Calculations on Na3CuSe2 (R-3c) with r2SCAN+rVV10 yield an electron mass (in the ab plane) of 0.47 m_e and an electron mass (along c) of 0.21 m_e. With r2SCAN+rVV10, we obtain for orthorhombic AgBaCuSe2 (Cmme, No. 67) an electron mass (along c) of 0.34 m_e, an electron mass (along a) of 0.39 m_e and an electron mass (along b) of 2.8 m_e. With r2SCAN+U, we obtain for orthorhombic BaCsF6Ti (Imma, No. 74) an electron mass (along a) of 3.3 m_e. Calculations on monoclinic EuH4NO8S2 (P2_1/c, No. 14) with r2SCAN+rVV10 yield an electron mass (along b) of 31 m_e. Calculations on BaPb2S3 (Immm) with r2SCAN+rVV10 yield an electron mass (along b) of 0.15 m_e, an electron mass (along a) of 0.64 m_e and an electron mass (along c) of 1.4 m_e. Calculations on Sc2PuI6 (C2/m) with r2SCAN+rVV10 yield an electron mass (along b) of 1.9 m_e and an electron mass (at 5° from a) of 39 m_e. With r2SCAN, we obtain for monoclinic GeHfNa2Se4 (P2/m, No. 10) an electron mass (along b) of 0.24 m_e and an electron mass (along [101]) of 1.1 m_e. Calculations on trigonal BiCl6RbSr (P-31c, No. 163) with r2SCAN+rVV10 yield an electron mass (in the ab plane) of 4.7 m_e and an electron mass (along c) of 13 m_e. Calculations on triclinic C7H5CuN5O3 (P-1, No. 2) with r2SCAN+rVV10 yield an electron mass (along [1−10]) of 50 m_e. Calculations on GaAlS3 (P21/m) with r2SCAN+rVV10 yield an electron mass (at 17° from the normal to the bc plane) of 0.39 m_e, an electron mass (along b) of 0.51 m_e and an electron mass (at 17° from c) of 0.78 m_e. Calculations on monoclinic Cs2S3Si (C2/m, No. 12) with r2SCAN+rVV10 yield an electron mass (at 18° from [101]) of 0.83 m_e, an electron mass (along b) of 2.4 m_e and an electron mass (at 4° from [10−1]) of 2.9 m_e. With r2SCAN+U+rVV10, we obtain for monoclinic Br6CoFe (C2/m, No. 12) an electron mass (at 5° from c) of 1.2 m_e, an electron mass (at 5° from the normal to the bc plane) of 5.0 m_e and an electron mass (along b) of 6.1 m_e. With r2SCAN+U, we obtain for BaMnO2Cl (Cmcm) an electron mass (along c) of 1.0 m_e and an electron mass (along a) of 5.6 m_e. Calculations on monoclinic La2NaO6Os (P2_1/c, No. 14) with r2SCAN yield an electron mass (at 27° from the normal to the bc plane) of 2.7 m_e, an electron mass (along b) of 5.9 m_e and an electron mass (at 7° from [10−1]) of 12 m_e. With r2SCAN+rVV10, we obtain for tetradymite (Bi14S8Te13) an electron mass (in the ab plane) of 0.12 m_e and an electron mass (along c) of 0.36 m_e. Calculations on orthorhombic As2Ba4O (Cmce, No. 64) with r2SCAN+rVV10 yield an electron mass (along a) of 0.26 m_e, an electron mass (along c) of 0.27 m_e and an electron mass (along b) of 1.2 m_e. Calculations on monoclinic BrCdCu2I3 (Cm, No. 8) with r2SCAN+rVV10 yield an electron mass (along b) of 0.23 m_e, an electron mass (at 9° from c) of 0.26 m_e and an electron mass (at 9° from the normal to the bc plane) of 0.28 m_e. With r2SCAN+rVV10, we obtain for triclinic C13H14FIN2 (P-1, No. 2) an electron mass (at 5° from [01−1]) of 3.9 m_e, an electron mass (at 12° from [011]) of 10 m_e and an electron mass (at 7° from the normal to the bc plane) of 29 m_e. Calculations on monoclinic O3W (Pm, No. 6) with r2SCAN yield an electron mass (along b) of 2.8 m_e, an electron mass (at 2° from [101]) of 3.7 m_e and an electron mass (along [10−1]) of 39 m_e. Measurements on O3W (P21/c) find an electron mass of 0.9 m_e (298 K, approximate value). With r2SCAN, we obtain for RbNaRu2O8 (P2/c) an electron mass (at 6° from [101]) of 4.9 m_e, an electron mass (along b) of 8.6 m_e and an electron mass (at 16° from [10−1]) of 16 m_e. Calculations on monoclinic MgO3Zn2 (Cc, No. 9) with r2SCAN yield an electron mass (at 3° from the normal to the ab plane) of 0.28 m_e, an electron mass (at 3° from a) of 0.28 m_e and an electron mass (along b) of 0.28 m_e. With r2SCAN+rVV10, we obtain for LuSBr (Pmmn) an electron mass (along a) of 0.36 m_e, an electron mass (along c) of 0.96 m_e and an electron mass (along b) of 1.4 m_e. With r2SCAN+rVV10, we obtain for monoclinic Br2ClY (C2/m, No. 12) an electron mass (at 16° from a) of 1.1 m_e, an electron mass (along b) of 1.6 m_e and an electron mass (at 16° from the normal to the ab plane) of 1.8 m_e. With r2SCAN+rVV10, we obtain for Rb2Tl2Se2S (C2/m) an electron mass (at 7° from the normal to the bc plane) of 0.17 m_e, an electron mass (along b) of 0.27 m_e and an electron mass (at 7° from c) of 1.8 m_e.